## clean GaN(10-10) surface, ordered monolayer of the alcohol C8H18O (R-OH → RO* + H*, R = octyl, H* on a surface anion)
BEEF-vdW on rev-vdW-DF2 geometries results
remark: not checked against measurements; a small difference, which magnifies errors
reaction energy ΔEr per molecule inserted into the monolayer (from 2.43 to 3.04 molecules/nm², negative if downhill): -3.2 eV
reaction energy ΔEr per molecule inserted into the monolayer (from 3.04 to 4.06 molecules/nm², negative if downhill): -2.5 eV

## clean AlN(10-10) surface, ordered monolayer of the alcohol C18H38O (R-OH → RO* + H*, R = octadecyl, H* on a surface anion)
rev-vdW-DF2 results
remark: not checked against measurements; a small difference, which magnifies errors
reaction energy ΔEr per molecule inserted into the monolayer (from 2.59 to 3.24 molecules/nm², negative if downhill): -4.6 eV
reaction energy ΔEr per molecule inserted into the monolayer (from 3.24 to 4.32 molecules/nm², negative if downhill): -4.6 eV

## bare wurtzite ZnO(10-10), ordered monolayer of the phosphonic acid C11H23O3P (R-PO(OH)2 → RPO3H* + H*, R = undec-10-enyl, H* on a surface anion)
optB88-vdW on rev-vdW-DF2 geometries results
remark: not checked against measurements; a small difference, which magnifies errors; at one density or more, protons moved, so the layer isn't quite the equation's product
reaction energy ΔEr per molecule inserted into the monolayer (from 2.39 to 2.98 molecules/nm², negative if downhill): -4.5 eV

## clean NiAl(110) surface, ordered monolayer of the phosphonic acid C11H25O3P (R-PO(OH)2 → RPO3H* + ½ H2, R = undecyl)
BEEF-vdW on rev-vdW-DF2 geometries results
remark: not checked against measurements; a small difference, which magnifies errors
reaction energy ΔEr per molecule inserted into the monolayer (from 3.46 to 4.33 molecules/nm², negative if downhill): -3.1 eV

## bare rutile TiO2(110), ordered monolayer of the thiol C11H22S (R-SH → RS* + H*, R = undec-10-enyl, H* on a surface anion)
BEEF-vdW on rev-vdW-DF2 geometries results
remark: not checked against measurements; sensitive to the slab's thickness; a small difference, which magnifies errors; at one density or more, not every molecule is bonded to the surface; at one density or more, protons moved, so the layer isn't quite the equation's product
reaction energy ΔEr per molecule inserted into the monolayer (from 3.49 to 5.23 molecules/nm², negative if downhill): -0.4 eV

## bare Ag(111) surface, ordered monolayer of the thiol C11H25NS (R-SH → RS* + ½ H2, R = 11-aminoundecyl)
optB88-vdW on rev-vdW-DF2 geometries results
remark: not checked against measurements; without the metal adatoms that real thiolates bind; a small difference, which magnifies errors
reaction energy ΔEr per molecule inserted into the monolayer (from 3.97 to 4.63 molecules/nm², negative if downhill): -2.2 eV
reaction energy ΔEr per molecule inserted into the monolayer (from 4.63 to 5.56 molecules/nm², negative if downhill): -1.8 eV

## bare Al(111) surface, ordered monolayer of the thiol C6HF5S (R-SH → RS* + ½ H2, R = pentafluorophenyl)
optB88-vdW on rev-vdW-DF2 geometries results
remark: not checked against measurements; a thicker slab binds a little more weakly; a small difference, which magnifies errors
reaction energy ΔEr per molecule inserted into the monolayer (from 2.90 to 3.63 molecules/nm², negative if downhill): -1.4 eV
reaction energy ΔEr per molecule inserted into the monolayer (from 3.63 to 4.15 molecules/nm², negative if downhill): -0.7 eV

## bare Pt(111) surface, ordered monolayer of the carboxylic acid C8H8O2 (R-COOH → RCOO* + ½ H2, R = benzyl)
optB88-vdW on rev-vdW-DF2 geometries results
remark: not checked against measurements; a small difference, which magnifies errors
reaction energy ΔEr per molecule inserted into the monolayer (from 3.75 to 4.28 molecules/nm², negative if downhill): 0.3 eV
reaction energy ΔEr per molecule inserted into the monolayer (from 4.28 to 5.00 molecules/nm², negative if downhill): 0.0 eV